1. PdTe0.75Sb0.25 in P63/mmc, random substitutional alloy: r²SCAN volume 21.5 Å³/atom
2. Ni1.75Mg0.25V2O7 in P21/c, random substitutional alloy: r²SCAN+U volume 11.4 Å³/atom
3. tetragonal CoSiSr in P4/nmm: r²SCAN+rVV10 volume 22.5 Å³/atom
4. Nb2VO6 in P42/mnm: r²SCAN+U volume 11.6 Å³/atom